First-principles data

formula & symmetry & method & result \\
\hline
C10H18N2O8Zn & #14 & r²SCAN+rVV10 & bulk modulus 20 GPa \\
Ni6Ge2As & #189 & r2SCAN meta-GGA & (ρλ)_max (worst transport axis) 23.6 ×10⁻¹⁶ Ω m² \\